formula & symmetry & system & theory & remark & result \\
\hline
tetragonal MoCs2Cl4I2 & I4/mmm & - & r²SCAN & - & highest spin moment of any atom 1.500 μB \\
Pd2OCl2 & I41/amd & neutral Pd vacancy, 30-atom cell, from the pure elements & HSE06 & doubtful: it includes the strain energy of another functional's geometry & formation energy 3.12 eV \\
HfAuIn & P-6m2 & Al substituting for In, 1 in 12 & HSE06 & doubtful: it includes the strain energy of another functional's geometry & substitution energy -0.68 eV \\
tetragonal Ba2S & P4/nmm & neutral Ba interstitial (Ba_i), 24-atom supercell & LDA & - & D(E) averaged from about 0.4 eV below to about 0.4 eV above E_F 0.677 states/eV per atom \\
tetragonal Rb3FrTe2 & P-4m2 & P substitutional on Te (PTe), substitution level 1/8 & PBEsol & - & calculated energy separation between the highest filled and lowest empty states 0.175 eV \\
NiPd4 & - & (001) slab, slab thickness ca. 9 Å, Miller indices {100} referred to the underlying cubic lattice & LDA & - & work function Φ 5.49 eV \\
Zr2Rh3Si & R-3m & neutral Rh-on-Si antisite, 24-atom cell, from the pure elements & PET-MAD-S 1.6 (machine-learned potential) & doubtful & formation energy 1.64 eV \\
Au6GeBi2 & P-3m1 & (0001) surface, 17.4 Å film & r²SCAN & - & work function Φ 4.66 eV \\
tetragonal Sn2Ru & I4/mcm & Mn substitutional on Sn (MnSn), substitution level 1/16 & PBEsol & - & D(E) averaged from about 0.4 eV below to about 0.4 eV above E_F 0.664 states/eV per atom; spin polarization P close to the Fermi level 3.56 %; M_tot per cell 3.384 μB; highest spin moment of any atom 3.704 μB \\
Sr3RhIn3Sn2 & P31m & neutral Sr vacancy, 27-atom cell & r²SCAN & - & average outward displacement of the defect's nearest neighbors -0.039 Å; maximum change in position of a host atom 0.089 Å \\
monoclinic Zr6Ba2O13 & C2/m & neutral Li interstitial (Li_i), 42-atom supercell & PBEsol & - & D(E) averaged from about 0.4 eV below to about 0.4 eV above E_F 0.239 states/eV per atom \\
orthorhombic AgMg5Ba6 & Cmmm & (100) slab, 9.0 Å slab & HISS & - & D(E) averaged from about 0.2 eV below to about 0.2 eV above E_F 0.967 states/eV per atom \\
orthorhombic AlKSeTe & I212121 & - & r²SCAN & - & ΔE_f -1.10 eV per atom \\
triclinic Sn2Nb3TaO12 & P1 & - & HSE06 & - & ΔE_f -2.47 eV per atom \\
orthorhombic Pd4Ge & Cmmm & (100) slab, 6.0 Å slab & mBEEF & doubtful: it includes the strain energy of another functional's geometry & surface energy γ 1.25 J m-2 \\
monoclinic GaInS2 & C2/c & - & r2SCAN+SOC & - & calculated band gap 0.88 eV \\
cubic Ga3Mg & Pm-3m & (111) slab, 4.8 Å slab & r²SCAN & - & work function Φ 3.95 eV \\
tetragonal Zn2MnBa2As2O2 & I4/mmm & neutral As monovacancy (VAs), 36-atom supercell & LDA & doubtful & spin polarization P close to the Fermi level -40.32 % \\
hexagonal Mo3NbC2N2 & P-6m2 & neutral Mo monovacancy (VMo) (next to 6 C), 32-atom supercell & PBEsol & - & D(E) averaged from about 0.4 eV below to about 0.4 eV above E_F 0.382 states/eV per atom \\
Ba2SeTe & R-3m & (11-20) surface, 19.0 Å film & HSEsol & - & calculated minimum direct band gap 2.203 eV \\
tetragonal Al4PtGe & P4/mmm & (101) slab, 3.4 Å slab & BLYP & doubtful: it includes the strain energy of another functional's geometry & surface energy γ 0.69 J m-2 \\
rhombohedral ZnNi4 & R-3m & (10-11) slab, 4.3 Å slab & r²SCAN & - & magnetic moment 0.58 μ_B/atom \\
rhombohedral CuScOS & R-3m & (11-20) slab, 7.2 Å slab & HISS & - & electron affinity (EA) 3.27 eV \\
FeLiCs2Cl6 & - & (110) slab, approx. thickness 14 Å, F instead of the outermost Cl & r²SCAN & - & highest spin moment of any atom 4.052 μB \\
triclinic Ga4Al2AsP5 & P1 & - & r²SCAN & - & ΔE_f -0.57 eV per atom \\
orthorhombic Pd4PtMg & Cmmm & - & mBEEF & - & D(E) averaged from about 0.2 eV below to about 0.2 eV above E_F 0.938 states/eV per atom \\
tetragonal Ta2Si & I4/mcm & Zn substitutional on Ta (ZnTa), substitution level 1/16 & LDA & - & D(E) averaged from about 0.4 eV below to about 0.4 eV above E_F 0.572 states/eV per atom \\
hexagonal Sn6Nb6Ca & P6/mmm & In substitutional on Sn (InSn) (site 1 of 3), substitution level 1/12 & r²SCAN & - & a-axis lattice constant 5.785 Å; unit cell dimension c 9.771 Å; average distance from the dopant site to its 6 nearest neighbors 2.985 Å; relative change in mean atomic volume 0.387 % \\
tetragonal Al2Se3 & I41md & neutral Se monovacancy (VSe) (2-fold site), aluminum-rich, 30 atoms/cell & r²SCAN & - & formation energy 1.85 eV \\
Sr2GeO4 & Fddd & (010) surface, 10.4 Å film & optB86b-vdW & - & electron affinity (EA) 2.75 eV \\
monoclinic Rh2YLaGe4 & C2/m & Si substitutional on Ge (SiGe) (site 2 of 3), substitution level 1/16 & PBEsol & - & substitution energy -0.03 eV \\
rhombohedral Zn4CdMgS6 & R3 & Hg substitutional on Cd (HgCd), substitution level 1/4 & r²SCAN & - & a-axis lattice constant 6.747 Å; unit cell dimension c 19.18 Å; average distance from the dopant site to its 4 nearest neighbors 2.533 Å; relative change in mean atomic volume 0.085 % \\